Q: What does Stillinger-Weber (force field) give for Hg₂Zn₂S₃Te [Cm]?
A: The lowest optical phonon frequency at Γ (imaginary shown as negative) is 57.30 cm⁻¹.

Task: estimate the MACE-MPA-0+D3(BJ) (machine-learned potential) result for La₃Y₂AlO₉ [P3m1].
Answer: lowest optical phonon frequency at Γ (imaginary shown as negative) -213.9 cm⁻¹

Q: What does PET-OMAD-S (machine-learned potential) give for AuLiS [Cmcm]?
A: The lowest optical phonon frequency at Γ (imaginary shown as negative) is 40.64 cm⁻¹.

Task: estimate the r2SCAN result for Au₂CdGeS₄ [I-42m].
Answer: lowest optical phonon frequency at Γ (imaginary shown as negative) -48.09 cm⁻¹